PET-MAD-S 1.6 (machine-learned potential) predicts that SrZn2P2 in P-3m1 has a softest optical mode frequency at q = 0 (negative if unstable) of 91.97 cm-1.

DFT-PBEsol gives orthorhombic WMoN$_{2}$ in Pmm2, orthorhombic (+0.75% [010] uniaxial strain) a softest optical mode frequency at q = 0 (negative if unstable) of 101.1 cm-1.

DFT-PBEsol predicts that orthorhombic Ga$_{2}$AsCl in Pmn2$_{1}$, orthorhombic (under biaxial strain of +1% in the (001) plane) has a softest optical mode frequency at q = 0 (negative if unstable) of 46.01 cm-1.

EDIP (force field) predicts that 3C-silicon carbide ((001) biaxial strain, ε$_{∥}$ = -3%, ε$_{⊥}$ = 0) has a softest optical mode frequency at q = 0 (negative if unstable) of 1074 cm-1.

PET-MAD-S 1.6 (machine-learned potential) predicts that hexagonal Ru$_{3}$Rh in P$\bar{6}$m2, hexagonal has a softest optical mode frequency at q = 0 (negative if unstable) of 115.3 cm-1.

MACE-MPA-0+D3(BJ) (machine-learned potential) predicts that trigonal selenium in P3$_{1}$21, trigonal (+1.2% shear deformation between [0001] and [11$\bar{2}$0]) (remark: doubtful: it relaxed to a cell whose proportions differ from the given one's by over 8%) has a softest optical mode frequency at q = 0 (negative if unstable) of 83.93 cm-1.

PET-OMat-S (machine-learned potential) gives monoclinic RuNiGe$_{2}$ in P2$_{1}$, monoclinic a softest optical mode frequency at q = 0 (negative if unstable) of 103.4 cm-1.

WC predicts that rhombohedral CdHgS$_{2}$ in R3m, rhombohedral (+0.5% [11$\bar{2}$0] uniaxial strain) has a softest optical mode frequency at q = 0 (negative if unstable) of 31.83 cm-1.

PET-MAD-S 1.6 (machine-learned potential) predicts that beta-tin nitride has a softest optical mode frequency at q = 0 (negative if unstable) of 42.12 cm-1.

PET-MAD-S 1.6 (machine-learned potential) gives KSn2AsBr2 in P-6m2 (+3.6% shear strain between [0001] and [11-20]) a softest optical mode frequency at q = 0 (negative if unstable) of 43.64 cm-1.

DFT-PBEsol predicts that MnCo3 in P-6m2 (remark: doubtful) has a softest optical mode frequency at q = 0 (negative if unstable) of 133.8 cm-1.

DFT (LDA) predicts that trigonal HfGe in P$\bar{3}$m1, trigonal has a softest optical mode frequency at q = 0 (negative if unstable) of 90.78 cm-1.